Simulation summary

Formula; System; Method; Remark; Result
gas-phase protolysis Pt(acac)2 + HN(CH3)2 → Pt(N(CH3)2)(acac) + Hacac; Hacac: acetylacetone (enol), acac: acetylacetonate; ωB97X-D3(BJ); a species has a lower, rearranged form; "ΔS of reaction at 1 bar and 298 K 36.3 J/(mol K); ZPE contribution to the enthalpy of reaction -4.3 kJ/mol"
gas-phase ligand exchange Mo(CH2CHCH2)Cp(CO)2 + SiH3N(CH3)2 → Mo(N(CH3)2)Cp(CO)2 + SiH3CH2CHCH2; -; ωB97X-D3(BJ); -; "ΔS of reaction at 1 bar and 298 K 20.1 J/(mol K); ZPE contribution to the enthalpy of reaction -4.8 kJ/mol"
gas-phase oxidative addition IrCp(CO) + Cl2 → IrCpCl2(CO); -; ωB97X-D3(BJ); -; "ΔS of reaction at 1 bar and 298 K -155.7 J/(mol K); ZPE contribution to the enthalpy of reaction 8.0 kJ/mol"
WHCl5 + H2 → WH2Cl4 + HCl (gas-phase protonolysis); -; ωB97X-D3(BJ); -; "ΔS of reaction at 1 bar and 298 K 24.8 J/(mol K); ZPE contribution to the enthalpy of reaction 7.9 kJ/mol"
gas-phase ligand-exchange reaction RhH(CO)4 + Zn(C2H5)2 → Rh(C2H5)(CO)4 + ZnH(C2H5); -; ωB97X-D3(BJ); -; "ΔS of reaction at 1 bar and 298 K -11.9 J/(mol K); ZPE contribution to the enthalpy of reaction -0.3 kJ/mol"
WO(OH)3F + H2O → WO(OH)4 + HF (gas-phase protonolysis); -; ωB97X-D3(BJ); -; "ΔS of reaction at 1 bar and 298 K -2.5 J/(mol K); ZPE contribution to the enthalpy of reaction -1.6 kJ/mol"
gas-phase ligand-exchange reaction NbH3F2 + BH3 → NbH4F + BH2F; -; ωB97X-D3(BJ); -; "ΔS of reaction at 1 bar and 298 K 24.8 J/(mol K); ZPE contribution to the enthalpy of reaction -2.8 kJ/mol"
Sn(N(CH3)2)4(g) + OH(g) → Sn(CH3NCH2)(N(CH3)2)3(g) + H2O(g); -; ωB97X-D3(BJ); -; "ΔS of reaction at 1 bar and 298 K 30.2 J/(mol K); ZPE contribution to the enthalpy of reaction -2.6 kJ/mol"
protolysis VOCl3 + CH3CH(CH3)OH → VO(CH3CH(CH3)O)Cl2 + HCl (gas phase); -; ωB97X-D3(BJ); -; "ΔS of reaction at 1 bar and 298 K -31.5 J/(mol K); ZPE contribution to the enthalpy of reaction -9.7 kJ/mol"
gas-phase ligand exchange SiH2I2 + Al(N(CH3)2)3 → SiH2IN(CH3)2 + Al(N(CH3)2)2I; -; ωB97X-D3(BJ); -; "ΔS of reaction at 1 bar and 298 K 18.2 J/(mol K); ZPE contribution to the enthalpy of reaction 3.2 kJ/mol"
the gas-phase ligand exchange NiCp2 + Al(CH3)3 → Ni(CH3)Cp + Al(CH3)2Cp; -; ωB97X-D3(BJ); -; ΔS of reaction at 1 bar and 298 K 34.5 J/(mol K)
oxidative addition reaction CuI + CH3CH2I → Cu(C2H5)I2 in the gas phase; -; ωB97X-D3(BJ); "a species has a lower, rearranged form; the path may end in a higher isomer of the product; a species is a high-lying triplet, not what would really form"; "ΔS of reaction at 1 bar and 298 K -104.7 J/(mol K); ZPE contribution to the enthalpy of reaction -8.6 kJ/mol"
gas-phase ligand-exchange reaction Zr(CH3)2F2 + Al(CH3)3 → Zr(CH3)3F + Al(CH3)2F; -; ωB97X-D3(BJ); -; "ΔS of reaction at 1 bar and 298 K 8.8 J/(mol K); ZPE contribution to the enthalpy of reaction -2.5 kJ/mol"
the gas-phase ligand exchange MoO2Cl2 + Ga(CH3)3 → MoO2(CH3)Cl + Ga(CH3)2Cl; -; ωB97X-D3(BJ); -; "ΔS of reaction at 1 bar and 298 K 8.5 J/(mol K); ZPE contribution to the enthalpy of reaction 1.2 kJ/mol"
gas-phase ligand-exchange reaction IrF6 + GeH4 → IrHF5 + GeH3F; -; ωB97X-D3(BJ); -; "ΔS of reaction at 1 bar and 298 K 47.1 J/(mol K); ZPE contribution to the enthalpy of reaction 1.1 kJ/mol"
the gas-phase protolysis Ti(N(CH3)2)3Cp + HCl → Ti(N(CH3)2)3Cl + CpH; -; ωB97X-D3(BJ); -; "ΔS of reaction at 1 bar and 298 K 40.9 J/(mol K); ZPE contribution to the enthalpy of reaction 6.3 kJ/mol"
Ti(OH)2Cl2 + H2O → Ti(OH)3Cl + HCl (gas-phase protonolysis); -; ωB97X-D3(BJ); -; "ΔS of reaction at 1 bar and 298 K 0.8 J/(mol K); ZPE contribution to the enthalpy of reaction -8.1 kJ/mol"
gas-phase ligand exchange Mo(CH2CHCH2)Cp(CO)2 + TiCl4 → MoCpCl(CO)2 + Ti(CH2CHCH2)Cl3; -; ωB97X-D3(BJ); -; "ΔS of reaction at 1 bar and 298 K 48.2 J/(mol K); ZPE contribution to the enthalpy of reaction -6.4 kJ/mol"
O-transfer channel of the gas-phase Pt(CH3)2(CO) + N2O reaction leading to PtO(CH3)2(CO) + N2; -; ωB97X-D3(BJ); -; "ΔS of reaction at 1 bar and 298 K -6.1 J/(mol K); ZPE contribution to the enthalpy of reaction -2.5 kJ/mol"
gas-phase silylation Cu(iPr-amd) + SiHCl3 → Cu(SiCl3) + HiPr-amd; HiPr-amd: N,N'-diisopropylacetamidine, iPr-amd: N,N'-diisopropylacetamidinate; ωB97X-D3(BJ); -; "ΔS of reaction at 1 bar and 298 K 17.5 J/(mol K); ZPE contribution to the enthalpy of reaction 9.1 kJ/mol"
the gas-phase abstraction Co(acac)2 + OH → Co(CH3C(O)CHC(CH2)O)(acac) + H2O; acac: acetylacetonate; ωB97X-D3(BJ); -; "ΔS of reaction at 1 bar and 298 K 8.9 J/(mol K); ZPE contribution to the enthalpy of reaction -1.3 kJ/mol"
the gas-phase protolysis TaH3Cp2 + CH3SH → TaH3(CH3S)Cp + CpH; -; ωB97X-D3(BJ); -; "ΔS of reaction at 1 bar and 298 K 18.0 J/(mol K); ZPE contribution to the enthalpy of reaction -0.1 kJ/mol"
gas-phase oxidative addition RhCp + HF → RhHCpF; -; ωB97X-D3(BJ); -; "ΔS of reaction at 1 bar and 298 K -128.5 J/(mol K); ZPE contribution to the enthalpy of reaction 5.5 kJ/mol"
gas-phase ligand-exchange reaction RuH(O)F3 + AlH3 → RuH2(O)F2 + AlH2F; -; ωB97X-D3(BJ); a species has a lower, rearranged form; "ΔS of reaction at 1 bar and 298 K 16.8 J/(mol K); ZPE contribution to the enthalpy of reaction 4.5 kJ/mol"